Q: What does PBEsol give for SrCu₂O₂ (strontium copper oxide) [No. 141] (-1.6% [110] uniaxial strain)?
A: The energy difference ΔE with respect to the unstrained lattice is 0.694 meV atom⁻¹ and the longitudinal stress in uniaxial tension (+) or compression (−) is -0.974 GPa.

Q: What does HSE06 give for RbBrF₆ [No. 166] ((101̄0)-plane biaxial strain: +3%)?
A: The average volume per atom is 18.3 Å3/atom.

Q: What does PBEsol give for the Mg-Ag-In-Al compound MgAgInAl [No. 8] (remark: without LO-TO splitting)?
A: The highest phonon wavenumber at q = 0 (without LO–TO splitting) is 258 cm⁻¹.

Task: estimate the HSE06 result for the Zr-Ni-Sn compound Zr₂Ni₂Sn [No. 65].
Answer: calculated bandgap 0.00 eV

Q: What does LDA give for SrCuBr4 [I4/mcm] (remark: doubtful: it includes the strain energy of another functional's geometry)?
A: The ΔHf is -1.42 eV/atom.

Task: estimate the PBEsol+D3 result for Ba₂La₂Cu₂S₄TeSe [No. 38].
Answer: electron effective mass 0.73 m₀

Q: What does LDA give for rhombohedral BiAlO₃?
A: The average volume per atom is 10.8 Å3/atom.

Q: What does SevenNet-l3i5 (machine-learned potential) give for Hf₂WN (hafnium tungsten nitride) [No. 71] (remark: without LO-TO splitting)?
A: The highest phonon wavenumber at q = 0 (without LO–TO splitting) is 519 cm⁻¹.